Simulation summary

When CuInP2Se6 (space group P-31c) is calculated with r2SCAN+rVV10, the basal-plane hole effective mass is 2.9 m_e and the hole effective mass along the c axis is 2.1 m_e. We ran r2SCAN+U+rVV10 on CoICl (space group Pna21) and found that its atomic volume is 30.7 A^3/atom.